Simulation summary

Task: estimate the r2SCAN+rVV10 result for TeS2 (C2).
Answer: vibrational free energy (200 K) 5 meV/atom

Task: estimate the r2SCAN+rVV10 result for rhombohedral ZnMnTeSe (No. 160).
Answer: vibrational free energy (200 K) -5 meV/atom